Relaxed structures from a DFT study of these cases:
- bis(1-dimethylamino-2-propoxo)copper adsorbed on a full inhibitor layer of (dimethylamino)trimethylsilane (bound by SiMe3(NMe2) + H* → SiC3H9* + C2H7N; 2.8 per nm²) on amorphous SiO2 with 4.1 OH per nm²
- the reaction O-H* + Cu(dmap)2 → O-Cu(dmap)* + Hdmap (Cu(dmap)2 = bis(1-dimethylamino-2-propoxo)copper) at a full inhibitor layer of (dimethylamino)trimethylsilane (bound by SiMe3(NMe2) + H* → SiC3H9* + C2H7N; 2.8 per nm²) on amorphous SiO2 with 4.1 OH per nm²
- the reaction O-[C3H9Si]* + Cu(dmap)2 → O-Cu(dmap)* + [C3H9Si]dmap (Cu(dmap)2 = bis(1-dimethylamino-2-propoxo)copper) at a full inhibitor layer of (dimethylamino)trimethylsilane (bound by SiMe3(NMe2) + H* → SiC3H9* + C2H7N; 2.8 per nm²) on amorphous SiO2 with 4.1 OH per nm²
- bis(1-dimethylamino-2-propoxo)copper adsorbed on a full inhibitor layer of (dimethylamino)trimethylsilane (bound by SiMe3(NMe2) + H* → SiC3H9* + C2H7N; 2.8 per nm²), less one molecule per cell, on amorphous SiO2 with 4.1 OH per nm²
- the reaction O-H* + Cu(dmap)2 → O-Cu(dmap)* + Hdmap (Cu(dmap)2 = bis(1-dimethylamino-2-propoxo)copper) at a full inhibitor layer of (dimethylamino)trimethylsilane (bound by SiMe3(NMe2) + H* → SiC3H9* + C2H7N; 2.8 per nm²), less one molecule per cell, on amorphous SiO2 with 4.1 OH per nm²
- the reaction O-[C3H9Si]* + Cu(dmap)2 → O-Cu(dmap)* + [C3H9Si]dmap (Cu(dmap)2 = bis(1-dimethylamino-2-propoxo)copper) at a full inhibitor layer of (dimethylamino)trimethylsilane (bound by SiMe3(NMe2) + H* → SiC3H9* + C2H7N; 2.8 per nm²), less one molecule per cell, on amorphous SiO2 with 4.1 OH per nm²

They can include metastable forms and reference structures, such as a clean host or a free molecule. Learned potentials proposed many of the starting structures, and made any amorphous part.

A slab (C19CuH60N2O62Si32, net moment 1 μB), relaxed in r2SCAN+rVV10 with the first 34 atoms held:
176
Lattice="12.0481 0 0 -0.1842 12.0409 0 0 0 30" pbc="T T F"
H 6.495 8.504 6
H 1.397 2.37 6.221
H 5.891 4.253 6.189
H 11.44 11.547 6.236
O 0.269 11.591 6.618
O 0.771 2.226 6.933
O 8.161 3.645 7.092
H 10.633 4.226 7.212
Si 6.606 3.958 7.436
Si 6.571 8.685 7.449
Si 0.771 0.764 7.654
O 7.192 10.182 7.744
H 2.94 4.14 7.884
Si 9.444 3.98 8.027
O 5.941 2.668 8.148
O 7.549 7.546 8.092
O 5.076 8.57 8.086
O 2.237 0.405 8.21
O 6.488 5.182 8.481
O 9.145 0.083 8.704
O 11.695 0.874 8.784
O 9.067 5.368 8.81
O 3.884 10.753 8.875
O 9.703 2.679 8.951
Si 7.654 6.183 8.968
Si 7.948 10.878 9.001
Si 3.326 0.06 9.346
Si 10.2 1.178 9.301
Si 4.285 9.267 9.312
O 8.806 9.659 9.647
O 2.968 8.441 9.835
O 6.863 11.426 10.101
O 5.329 9.28 10.562
O 2.308 11.819 10.685
Si 3.011 4.299 9.326
O 3.035 5.895 9.451
O 4.47 1.161 9.66
Si 5.356 2.515 9.656
O 4.37 3.738 9.991
O 1.79 3.611 10.143
O 7.289 6.481 10.504
Si 2.859 7.018 10.565
O 6.542 2.634 10.755
O 10.331 1.104 10.91
O 1.407 6.777 11.25
Si 9.188 9.493 11.223
O 10.655 10.056 11.528
O 11.734 3.267 11.556
O 4.134 7.032 11.583
Si 1.301 3.316 11.662
O 9.012 7.974 11.726
Si 7.093 11.493 11.718
O 9.03 3.184 11.755
Si 10.439 2.375 11.926
Si 7.683 7.072 11.942
Si 4.984 8.392 11.918
Si 7.585 2.468 11.979
Si 1.988 0.293 12.123
O 7.899 0.885 12.08
O 8.16 10.364 12.1
O 1.983 1.929 12.198
O 0.29 11.87 12.356
O 6.411 7.924 12.539
O 1.709 4.577 12.634
Si 1.158 6.114 12.714
Si 11.362 10.689 12.837
O 5.864 11.264 12.751
O 4.01 9.241 12.887
O 8.024 5.881 12.958
O 2.707 11.584 13.246
O 11.69 6.114 13.291
O 10.692 1.895 13.44
O 7.012 2.892 13.432
O 0.184 9.446 13.411
O 1.897 7.202 13.689
O 10.32 11.369 13.898
Si 3.347 10.266 13.951
Si 1.096 8.482 14.339
Si 5.896 11.376 14.396
Si 10.179 0.82 14.532
Si 8.496 5.717 14.499
H 1.673 1.379 14.696
O 6.078 0.887 14.804
O 8.632 1.189 14.839
Si 7.238 2.027 14.808
H 4.176 3.271 14.768
O 9.074 4.233 14.788
O 9.686 6.783 14.834
H 4.837 4.897 14.893
Si 11.271 6.446 14.852
O 2.279 9.449 14.873
O 4.498 10.769 14.949
H 6.538 6.596 15.014
H 9.979 4.214 15.147
O 7.102 10.552 15.059
O 7.208 6.052 15.436
O 0.045 7.778 15.363
C 4.402 4.079 15.469
H 1.255 2.833 15.593
C 1.577 1.792 15.7
O 11.585 5.151 15.75
H 9.887 10.155 15.846
O 10.935 0.969 15.939
H 3.448 4.42 15.88
H 2.571 1.784 16.149
O 6.948 2.921 16.109
H 0.247 10.51 16.094
H 9.329 8.541 16.235
C 9.299 9.581 16.561
Si 7.569 10.232 16.628
Si 0.343 0.861 16.726
H 1.694 6.061 16.696
Si 5.551 3.481 16.808
H 11.454 5.147 16.806
H 6.485 8.006 16.894
C 0.553 11.097 16.96
H 4.557 1.219 17.138
H 1.622 10.932 17.112
H 9.765 3.083 17.217
H 1.875 7.744 17.217
H 5.337 9.323 17.199
H 3.277 6.649 17.274
C 6.368 8.992 17.347
H 8.448 0.471 17.353
C 2.189 6.72 17.406
H 9.797 9.658 17.528
H 6.717 0.229 17.609
H 6.912 5.343 17.71
H 9.257 5.523 17.674
C 7.509 11.785 17.659
C 4.745 2.092 17.767
H 0.022 10.692 17.825
C 6.015 4.818 18.035
H 5.224 5.567 18.12
H 3.787 2.42 18.182
H 8.35 3.338 18.222
C 9.433 3.452 18.188
O 11.216 5.114 18.2
H 1.716 4.305 18.251
C 0.236 1.633 18.414
H 0.027 2.703 18.387
C 9.825 4.903 18.391
H 6.531 8.879 18.423
H 9.058 7.55 18.453
H 5.375 1.779 18.604
H 7.696 11.526 18.706
N 1.813 6.331 18.774
H 1.826 9.083 18.846
H 1.199 1.481 18.912
H 11.521 1.145 19.026
H 9.879 2.827 18.961
H 6.184 4.4 19.031
H 3.275 4.808 18.96
C 2.187 4.931 19.008
Cu 11.87 6.627 19.168
H 3.507 7.381 19.52
C 9.215 7.732 19.514
H 9.739 8.678 19.643
C 9.479 5.332 19.809
C 2.443 7.241 19.761
C 1.655 8.546 19.797
H 1.834 4.615 19.99
H 8.395 5.318 19.989
H 8.239 7.773 20.016
O 0.303 8.238 19.956
N 10.039 6.664 20.093
H 9.955 4.625 20.495
H 2.361 6.766 20.744
H 3.188 9.712 20.807
C 2.134 9.446 20.925
H 1.546 10.364 20.929
C 10.195 6.896 21.533
H 10.681 7.858 21.677
H 1.997 8.949 21.889
H 10.825 6.116 21.96
H 9.217 6.882 22.033

A slab (C19CuH60N2O62Si32, net moment 1 μB), relaxed in r2SCAN+rVV10 with the first 34 atoms held:
176
Lattice="12.0481 0 0 -0.1842 12.0409 0 0 0 30" pbc="T T F"
H 6.495 8.504 6
H 1.397 2.37 6.221
H 5.891 4.253 6.189
H 11.44 11.547 6.236
O 0.269 11.591 6.618
O 0.771 2.226 6.933
O 8.161 3.645 7.092
H 10.633 4.226 7.212
Si 6.606 3.958 7.436
Si 6.571 8.685 7.449
Si 0.771 0.764 7.654
O 7.192 10.182 7.744
H 2.94 4.14 7.884
Si 9.444 3.98 8.027
O 5.941 2.668 8.148
O 7.549 7.546 8.092
O 5.076 8.57 8.086
O 2.237 0.405 8.21
O 6.488 5.182 8.481
O 9.145 0.083 8.704
O 11.695 0.874 8.784
O 9.067 5.368 8.81
O 3.884 10.753 8.875
O 9.703 2.679 8.951
Si 7.654 6.183 8.968
Si 7.948 10.878 9.001
Si 3.326 0.06 9.346
Si 10.2 1.178 9.301
Si 4.285 9.267 9.312
O 8.806 9.659 9.647
O 2.968 8.441 9.835
O 6.863 11.426 10.101
O 5.329 9.28 10.562
O 2.308 11.819 10.685
Si 3.015 4.302 9.329
O 3.039 5.898 9.458
O 4.472 1.161 9.661
Si 5.36 2.514 9.66
O 4.377 3.74 9.99
O 1.799 3.618 10.154
O 7.283 6.458 10.511
Si 2.861 7.021 10.573
O 6.54 2.632 10.774
O 10.338 1.097 10.906
Si 9.213 9.473 11.207
O 1.417 6.779 11.271
O 10.698 10.01 11.466
O 11.74 3.272 11.561
O 4.139 7.041 11.588
Si 1.308 3.327 11.674
O 9.01 7.956 11.703
Si 7.117 11.469 11.72
O 9.045 3.179 11.751
Si 10.455 2.367 11.92
Si 7.67 7.075 11.94
Si 4.973 8.409 11.922
Si 7.605 2.454 11.978
Si 1.999 0.302 12.129
O 7.906 0.871 12.077
O 8.205 10.359 12.088
O 1.979 1.936 12.209
O 0.309 11.849 12.352
O 6.411 7.961 12.533
O 1.713 4.584 12.651
Si 1.184 6.13 12.746
Si 11.391 10.639 12.784
O 5.92 11.21 12.784
O 3.989 9.259 12.881
O 7.979 5.931 13.027
O 11.722 6.133 13.336
O 0.225 9.4 13.34
O 2.746 11.632 13.254
O 10.698 1.862 13.424
O 7.097 2.856 13.465
O 1.942 7.218 13.705
O 10.296 11.286 13.804
Si 3.356 10.298 13.956
Si 1.135 8.505 14.335
Si 5.942 11.307 14.431
Si 10.239 0.722 14.479
Si 8.342 6.126 14.604
H 4.338 3.429 14.743
O 9.685 7.035 14.691
O 6.124 0.83 14.824
Si 7.299 1.929 14.801
Si 11.222 6.576 14.844
H 6.61 7.489 14.804
O 8.707 1.127 14.856
H 5.169 4.983 14.907
O 2.262 9.523 14.878
O 4.525 10.739 14.958
O 7.13 10.495 15.135
H 0.77 3.269 15.27
O 7.09 6.848 15.34
H 1.949 1.955 15.436
O 8.751 4.765 15.366
O 0.088 7.827 15.37
C 4.631 4.206 15.455
H 8.08 4.138 15.715
O 11.126 0.747 15.802
H 3.711 4.648 15.846
O 11.409 5.386 15.921
C 1.247 2.592 15.981
H 10.62 4.828 15.995
O 7.084 2.891 16.088
H 9.969 10.18 16.347
H 9.299 8.549 16.355
H 2.263 6.825 16.526
H 1.828 3.209 16.673
Si 5.673 3.498 16.827
C 9.236 9.527 16.827
Si 7.528 10.242 16.752
Si 0 1.568 16.906
H 6.046 8.242 16.917
H 4.611 1.26 17.015
H 3.231 8.217 17.101
H 10.126 3.089 17.278
C 2.899 7.207 17.335
H 1.323 11.702 17.327
H 8.521 0.477 17.387
H 3.775 6.564 17.429
H 6.677 5.651 17.53
C 6.246 9.13 17.514
H 6.768 0.349 17.587
C 4.788 2.106 17.683
H 5.301 9.646 17.703
C 7.527 11.853 17.689
H 0.368 8.024 17.792
C 0.844 0.276 17.942
C 10.878 2.616 17.917
H 9.528 9.418 17.876
H 3.816 2.457 18.038
C 6.289 4.764 18.036
H 1.05 5.49 18.114
H 1.563 9.223 18.383
H -0.069 11.653 18.413
H 11.397 3.407 18.462
H 3.324 4.693 18.465
H 6.616 8.78 18.483
H 5.343 1.754 18.555
H 10.337 2.004 18.643
H 7.097 4.333 18.636
N 2.163 7.235 18.606
C 1.105 8.253 18.569
H 1.453 0.717 18.734
H 5.502 5.08 18.729
H 7.655 11.629 18.753
C 1.629 5.902 18.954
H 1.625 3.156 19.369
C 2.785 5.002 19.387
H 0.614 8.286 19.541
H 0.958 6.041 19.808
O 3.591 9.407 19.761
H 3.981 12.011 19.796
C 2.26 3.735 20.048
Cu 3.54 7.564 20.061
H 5.502 10.094 20.143
O 3.628 5.699 20.244
H 3.096 3.105 20.358
H 6.425 8.139 20.509
C 4.483 10.08 20.584
C 4.052 11.528 20.772
H 1.68 3.993 20.937
H 6.12 6.491 21.087
H 3.064 11.563 21.238
H 4.943 0.049 21.389
C 6.093 7.545 21.358
N 4.714 7.907 21.705
C 4.56 9.36 21.932
H 6.767 7.729 22.207
H 3.605 9.504 22.444
H 4.325 6.063 22.602
H 5.367 9.737 22.579
C 4.276 7.119 22.861
H 3.244 7.373 23.1
H 4.909 7.326 23.735

A slab (C19CuH60N2O62Si32, net moment 1 μB), relaxed in r2SCAN+rVV10 with the first 34 atoms held:
176
Lattice="12.0481 0 0 -0.1842 12.0409 0 0 0 30" pbc="T T F"
H 6.495 8.504 6
H 1.397 2.37 6.221
H 5.891 4.253 6.189
H 11.44 11.547 6.236
O 0.269 11.591 6.618
O 0.771 2.226 6.933
O 8.161 3.645 7.092
H 10.633 4.226 7.212
Si 6.606 3.958 7.436
Si 6.571 8.685 7.449
Si 0.771 0.764 7.654
O 7.192 10.182 7.744
H 2.94 4.14 7.884
Si 9.444 3.98 8.027
O 5.941 2.668 8.148
O 7.549 7.546 8.092
O 5.076 8.57 8.086
O 2.237 0.405 8.21
O 6.488 5.182 8.481
O 9.145 0.083 8.704
O 11.695 0.874 8.784
O 9.067 5.368 8.81
O 3.884 10.753 8.875
O 9.703 2.679 8.951
Si 7.654 6.183 8.968
Si 7.948 10.878 9.001
Si 3.326 0.06 9.346
Si 10.2 1.178 9.301
Si 4.285 9.267 9.312
O 8.806 9.659 9.647
O 2.968 8.441 9.835
O 6.863 11.426 10.101
O 5.329 9.28 10.562
O 2.308 11.819 10.685
Si 3.012 4.298 9.326
O 3.029 5.894 9.452
O 4.468 1.162 9.659
Si 5.356 2.515 9.657
O 4.375 3.743 9.989
O 1.798 3.602 10.147
O 7.287 6.478 10.504
Si 2.856 7.018 10.566
O 6.536 2.631 10.764
O 10.326 1.1 10.908
Si 9.189 9.489 11.222
O 1.404 6.779 11.253
O 11.731 3.267 11.539
O 10.66 10.042 11.526
O 4.132 7.031 11.582
O 9.026 3.187 11.744
Si 1.298 3.312 11.662
O 9.009 7.97 11.725
Si 7.097 11.492 11.717
Si 10.436 2.379 11.914
Si 7.68 7.07 11.942
Si 4.983 8.391 11.916
Si 7.585 2.467 11.983
Si 1.986 0.292 12.127
O 7.901 0.884 12.085
O 8.164 10.364 12.098
O 1.976 1.928 12.214
O 0.287 11.867 12.343
O 6.409 7.922 12.538
O 1.695 4.575 12.635
Si 1.15 6.113 12.714
O 5.863 11.263 12.744
Si 11.368 10.682 12.831
O 4.009 9.241 12.882
O 8.018 5.879 12.96
O 11.68 6.127 13.29
O 2.699 11.58 13.255
O 10.688 1.899 13.424
O 7.031 2.889 13.445
O 0.204 9.448 13.402
O 1.894 7.192 13.693
O 10.32 11.362 13.885
Si 3.35 10.261 13.952
Si 1.103 8.481 14.336
Si 5.905 11.367 14.388
Si 10.2 0.815 14.516
Si 8.495 5.72 14.5
O 6.1 0.876 14.803
Si 7.26 2.016 14.817
H 4.123 3.235 14.821
O 9.088 4.243 14.794
Si 11.26 6.471 14.847
O 9.672 6.805 14.828
O 8.656 1.181 14.855
H 4.855 4.833 14.865
O 2.296 9.428 14.875
O 4.505 10.768 14.945
H 6.514 6.551 15.015
O 7.113 10.534 15.036
H 9.994 4.232 15.151
O 7.205 6.036 15.441
O 0.042 7.796 15.364
C 4.406 4.056 15.485
H 1.613 11.89 15.723
O 11.567 5.183 15.758
O 11.01 0.978 15.88
H 3.483 4.454 15.917
H 9.434 8.701 16.048
H 9.947 10.378 16.039
O 6.968 2.898 16.127
H 1.438 2.758 16.478
H 0.647 10.627 16.501
C 9.331 9.653 16.57
Si 7.562 10.202 16.606
C 1.111 11.604 16.649
Si 5.554 3.433 16.815
H 11.419 5.254 16.796
H 1.652 6.015 16.946
H 6.621 7.9 16.876
H 5.369 9.151 16.99
Si 0.033 0.832 17.122
H 4.419 1.227 17.057
H 1.903 7.758 17.154
H 8.151 0.514 17.338
H 9.839 3.152 17.27
C 6.397 8.895 17.263
C 0.888 2.46 17.375
H 1.881 11.492 17.417
H 3.222 6.63 17.538
H 0.209 3.27 17.64
C 2.134 6.776 17.559
H 9.75 9.542 17.572
H 6.492 0.007 17.665
C 4.699 2.046 17.724
H 6.69 5.465 17.691
H 9.14 5.497 17.715
C 7.348 11.718 17.667
C 5.995 4.727 18.088
H 1.611 2.341 18.188
H 3.784 2.434 18.178
O 11.146 5.337 18.211
C 9.589 3.481 18.279
C 9.794 4.976 18.436
H 5.096 5.253 18.419
H 8.745 7.525 18.411
H 6.444 8.846 18.354
H 5.321 1.646 18.527
H 8.548 3.206 18.457
H 1.388 9.379 18.509
C 11.166 0.281 18.656
H 10.133 0.63 18.656
H 10.974 11.232 18.74
H 7.619 11.482 18.701
H 1.618 4.592 18.885
N 1.638 6.684 18.941
H 10.227 2.949 18.988
H 6.437 4.255 18.97
Cu 11.653 6.925 19.124
C 2.021 5.386 19.51
C 8.86 7.734 19.473
H 3.21 7.999 19.513
C 1.257 9.023 19.547
H 11.648 0.675 19.555
H 3.114 5.293 19.563
H 9.226 8.752 19.598
C 9.431 5.405 19.848
C 2.155 7.811 19.757
O -0.067 8.628 19.774
H 7.884 7.626 19.962
H 8.362 5.27 20.06
N 9.83 6.809 20.069
H 2.673 10.488 20.301
H 0.977 11 20.334
H 10.007 4.787 20.544
H 1.61 5.291 20.516
C 1.647 10.154 20.483
H 2.081 7.517 20.808
C 9.982 7.115 21.495
H 1.558 9.828 21.523
H 10.356 8.132 21.593
H 10.703 6.43 21.94
H 9.021 7.012 22.017

A slab (C19CuH60N2O62Si32, net moment 1 μB), relaxed in r2SCAN+rVV10 with the first 34 atoms held:
176
Lattice="12.0481 0 0 -0.1842 12.0409 0 0 0 30" pbc="T T F"
H 6.495 8.504 6
H 1.397 2.37 6.221
H 5.891 4.253 6.189
H 11.44 11.547 6.236
O 0.269 11.591 6.618
O 0.771 2.226 6.933
O 8.161 3.645 7.092
H 10.633 4.226 7.212
Si 6.606 3.958 7.436
Si 6.571 8.685 7.449
Si 0.771 0.764 7.654
O 7.192 10.182 7.744
H 2.94 4.14 7.884
Si 9.444 3.98 8.027
O 5.941 2.668 8.148
O 7.549 7.546 8.092
O 5.076 8.57 8.086
O 2.237 0.405 8.21
O 6.488 5.182 8.481
O 9.145 0.083 8.704
O 11.695 0.874 8.784
O 9.067 5.368 8.81
O 3.884 10.753 8.875
O 9.703 2.679 8.951
Si 7.654 6.183 8.968
Si 7.948 10.878 9.001
Si 3.326 0.06 9.346
Si 10.2 1.178 9.301
Si 4.285 9.267 9.312
O 8.806 9.659 9.647
O 2.968 8.441 9.835
O 6.863 11.426 10.101
O 5.329 9.28 10.562
O 2.308 11.819 10.685
Si 3.012 4.301 9.325
O 3.041 5.897 9.448
O 4.47 1.16 9.659
Si 5.355 2.515 9.656
O 4.37 3.738 9.991
O 1.79 3.616 10.141
O 7.29 6.48 10.504
Si 2.86 7.018 10.564
O 6.541 2.634 10.753
O 10.329 1.104 10.91
O 1.407 6.772 11.246
Si 9.188 9.494 11.224
O 11.733 3.267 11.549
O 10.655 10.057 11.534
O 4.134 7.033 11.583
Si 1.3 3.317 11.659
O 9.011 7.975 11.725
Si 7.093 11.494 11.719
O 9.028 3.187 11.752
Si 10.438 2.378 11.922
Si 7.683 7.073 11.942
Si 4.984 8.393 11.919
Si 7.583 2.47 11.978
Si 1.987 0.292 12.123
O 7.897 0.887 12.08
O 8.161 10.366 12.1
O 1.982 1.929 12.191
O 0.289 11.87 12.358
O 6.411 7.925 12.538
O 1.706 4.576 12.634
Si 1.157 6.114 12.712
Si 11.36 10.691 12.844
O 5.864 11.265 12.752
O 4.011 9.242 12.887
O 8.024 5.885 12.961
O 2.704 11.584 13.248
O 11.689 6.117 13.289
O 10.689 1.901 13.437
O 7.009 2.896 13.43
O 0.178 9.448 13.424
O 1.896 7.203 13.684
O 10.319 11.377 13.903
Si 3.347 10.266 13.952
Si 1.096 8.48 14.343
Si 5.894 11.379 14.397
Si 10.176 0.829 14.533
Si 8.493 5.727 14.503
H 1.564 1.5 14.626
O 6.075 0.891 14.801
O 8.628 1.195 14.839
Si 7.234 2.032 14.808
H 4.176 3.302 14.752
O 9.06 4.241 14.799
O 9.689 6.787 14.836
H 4.865 4.917 14.874
Si 11.273 6.443 14.852
O 2.282 9.446 14.873
O 4.496 10.773 14.95
H 6.54 6.623 15.014
O 7.101 10.559 15.062
H 9.966 4.215 15.156
O 7.208 6.077 15.439
O 0.053 7.769 15.37
C 4.411 4.109 15.451
H 1.271 2.911 15.628
C 1.557 1.855 15.656
O 11.583 5.143 15.743
H 9.883 10.158 15.846
O 10.933 0.99 15.938
H 3.461 4.467 15.854
H 2.578 1.784 16.031
H 0.3 10.565 16.049
O 6.939 2.923 16.109
H 9.331 8.546 16.252
C 9.298 9.588 16.568
Si 7.568 10.242 16.632
Si 0.355 0.905 16.702
H 1.701 6.051 16.699
Si 5.541 3.492 16.798
H 11.456 5.151 16.797
H 6.47 8.021 16.901
C 0.593 11.147 16.922
H 4.534 1.233 17.098
H 1.663 10.996 17.079
H 9.8 3.09 17.225
H 1.932 7.737 17.194
H 5.331 9.348 17.204
H 3.296 6.597 17.283
H 8.477 0.466 17.364
C 2.211 6.707 17.404
C 6.36 9.009 17.353
H 9.797 9.676 17.534
H 6.737 0.265 17.591
C 4.71 2.103 17.735
H 6.882 5.371 17.696
H 9.256 5.533 17.667
C 7.516 11.798 17.659
H 0.061 10.728 17.781
C 6.012 4.812 18.038
H 3.743 2.432 18.129
H 8.36 3.344 18.195
C 9.443 3.463 18.185
O 11.216 5.134 18.196
H 5.203 5.534 18.174
H 1.706 4.317 18.296
C 0.258 1.667 18.396
H 0.046 2.737 18.375
C 9.827 4.918 18.387
H 9.041 7.564 18.442
H 6.522 8.897 18.429
H 5.319 1.784 18.585
H 7.679 11.538 18.71
N 1.811 6.353 18.774
H 1.82 9.107 18.803
H 1.225 1.516 18.888
H 11.548 1.176 19.009
H 9.877 2.845 18.972
H 6.229 4.373 19.016
H 3.26 4.822 19.013
C 2.172 4.956 19.044
Cu 11.86 6.66 19.146
H 3.498 7.417 19.514
C 9.187 7.742 19.505
H 9.689 8.698 19.641
C 9.479 5.348 19.803
C 2.432 7.279 19.75
C 1.643 8.585 19.762
O 0.29 8.279 19.919
H 1.804 4.666 20.028
H 8.396 5.325 19.985
H 8.206 7.759 20
N 10.028 6.687 20.081
H 9.963 4.648 20.491
H 2.345 6.82 20.74
H 3.173 9.771 20.752
C 2.121 9.499 20.879
H 1.527 10.414 20.879
C 10.191 6.922 21.52
H 10.671 7.888 21.661
H 1.993 9.008 21.847
H 10.829 6.146 21.943
H 9.217 6.902 22.028

A slab (C14CuH47NO61Si32, net moment 1 μB), relaxed in r2SCAN+rVV10 with the first 34 atoms held:
156
Lattice="12.0481 0 0 -0.1842 12.0409 0 0 0 30" pbc="T T F"
H 6.495 8.504 6
H 1.397 2.37 6.221
H 5.891 4.253 6.189
H 11.44 11.547 6.236
O 0.269 11.591 6.618
O 0.771 2.226 6.933
O 8.161 3.645 7.092
H 10.633 4.226 7.212
Si 6.606 3.958 7.436
Si 6.571 8.685 7.449
Si 0.771 0.764 7.654
O 7.192 10.182 7.744
H 2.94 4.14 7.884
Si 9.444 3.98 8.027
O 5.941 2.668 8.148
O 7.549 7.546 8.092
O 5.076 8.57 8.086
O 2.237 0.405 8.21
O 6.488 5.182 8.481
O 9.145 0.083 8.704
O 11.695 0.874 8.784
O 9.067 5.368 8.81
O 3.884 10.753 8.875
O 9.703 2.679 8.951
Si 7.654 6.183 8.968
Si 7.948 10.878 9.001
Si 3.326 0.06 9.346
Si 10.2 1.178 9.301
Si 4.285 9.267 9.312
O 8.806 9.659 9.647
O 2.968 8.441 9.835
O 6.863 11.426 10.101
O 5.329 9.28 10.562
O 2.308 11.819 10.685
Si 3.013 4.299 9.329
O 3.027 5.895 9.464
O 4.47 1.162 9.661
Si 5.36 2.515 9.66
O 4.375 3.741 9.99
O 1.796 3.609 10.152
O 7.281 6.482 10.501
Si 2.86 7.022 10.576
O 6.54 2.633 10.769
O 10.341 1.102 10.906
Si 9.196 9.481 11.216
O 1.418 6.786 11.284
O 10.675 10.028 11.49
O 11.74 3.275 11.569
O 4.136 7.04 11.591
Si 1.307 3.32 11.671
O 9.011 7.964 11.721
Si 7.105 11.485 11.718
O 9.04 3.179 11.752
Si 10.45 2.371 11.924
Si 7.676 7.071 11.94
Si 4.984 8.401 11.924
Si 7.597 2.46 11.983
Si 1.99 0.296 12.125
O 7.911 0.878 12.073
O 8.178 10.361 12.095
O 1.98 1.93 12.209
O 0.296 11.858 12.346
O 6.412 7.933 12.539
O 1.729 4.575 12.647
Si 1.187 6.116 12.747
Si 11.382 10.654 12.799
O 5.884 11.254 12.761
O 4.002 9.251 12.89
O 8.007 5.873 12.952
O 11.726 6.106 13.338
O 0.232 9.416 13.342
O 2.715 11.608 13.256
O 10.709 1.854 13.423
O 7.058 2.869 13.454
O 1.93 7.201 13.727
O 10.319 11.299 13.855
Si 3.356 10.287 13.956
Si 1.119 8.5 14.332
Si 5.923 11.358 14.408
Si 10.211 0.749 14.491
Si 8.524 5.747 14.483
H 5.294 4.539 14.581
O 6.119 0.868 14.823
O 8.675 1.124 14.835
Si 7.298 1.987 14.82
O 9.158 4.281 14.756
O 9.686 6.857 14.77
H 1.8 1.731 14.923
Si 11.264 6.498 14.872
O 2.272 9.491 14.887
H 6.517 6.504 15.029
O 4.512 10.773 14.954
O 7.116 10.512 15.065
H 3.871 3.712 15.186
H 9.976 4.285 15.283
O 7.252 6.05 15.448
O 0.055 7.836 15.367
H 0.969 3.201 15.462
C 4.698 4.363 15.478
C 1.443 2.275 15.801
H 4.274 5.324 15.785
O 11.026 0.849 15.861
O 11.518 5.307 15.917
H 9.491 8.866 15.929
O 7.078 2.879 16.132
H 2.322 2.535 16.393
H 9.977 10.456 16.526
Si 7.522 10.156 16.647
H 1.218 11.11 16.552
H 2.282 7.119 16.736
C 9.295 9.62 16.692
Si 0.262 1.253 16.804
Si 5.751 3.59 16.828
H 6.676 7.828 16.884
H 4.452 1.472 17.003
H 5.351 9.014 16.952
H 2.435 4.803 17.158
C 6.381 8.81 17.257
H 8.081 0.463 17.397
C 0.876 11.718 17.394
Cu 11.685 5.891 17.648
C 4.767 2.256 17.698
H 9.529 9.175 17.665
C 7.267 11.668 17.706
H 6.228 12.001 17.677
H 7.32 5.218 17.833
C 2.11 7.334 17.789
H 11.312 3.218 17.948
H 1.473 8.213 17.87
H 0.174 11.116 17.979
H 1.747 11.931 18.02
C 6.359 4.792 18.119
H 3.871 2.668 18.171
C 2.298 4.976 18.224
H 5.668 5.629 18.248
C 11.637 2.217 18.254
H 3.072 7.533 18.275
H 6.408 8.764 18.35
N 1.463 6.168 18.42
H 5.366 1.795 18.486
H 10.77 1.709 18.682
H 1.805 4.111 18.664
H 3.279 5.114 18.696
H 7.509 11.43 18.746
H 0.331 2.326 19.049
H 6.475 4.298 19.087
O 10.981 6.487 19.196
H 0.016 8.2 19.601
C 1.186 6.415 19.865
C 11.919 7.171 19.978
H 1.057 5.439 20.34
H 2.039 6.93 20.324
C 11.44 7.255 21.416
H 10.474 7.758 21.447
H 11.316 6.252 21.829
H 0.096 7.814 22.037
